alpha-Al2O3 (space group R-3c), phosphorus-on-aluminum substitution, charge +2, atom: Al with 6 O at 1.81 to 2.24 Å, 3.6 Å from the defect
functional: PBEsol ΔSCF on r2SCAN geometries
remark: such values missed their lab check, which had only other elements
core-level Al 2p binding-energy shift (relative to the perfect crystal): 0.82 eV

AlN, nitrogen monovacancy neighboring a magnesium-on-aluminum substitution, charge 0, atom: Al with 3 N at 1.87 to 1.89 Å, 1.9 Å from the defect
functional: r2SCAN ΔSCF
remark: such values missed their lab check, which had only other elements
core-level Al 2p binding-energy shift (relative to the perfect crystal): 0.19 eV
initial-state part of the Al 2p shift (relative to the perfect crystal): 0.61 eV
final-state (screening) part of the Al 2p shift (relative to the perfect crystal): -0.42 eV